DFT results

* strontium zirconium trioxide (SrZrO₃) (Pnma), In_Sr, 1 in every 8 substituted: HSE ΔE_sub 5.33 eV
* Ba₂LaRuO₆ (R-3), Lu_Ba, 1 in every 6 substituted: GGA-PBEsol (remark: not the ground state) ΔE_sub -0.95 eV
* 4H-ZnS (P63mc), I substituting for S (site 2 of 2), 1 in 16: r²SCAN (remark: doubtful: the cell, or its vacuum, may be too small for this result) ΔE_sub 3.01 eV
* Y₃ZrRh₄ (P4/mmm), Sr_Y (14-fold site), 1 in every 12 substituted: GGA-PBEsol ΔE_sub 1.43 eV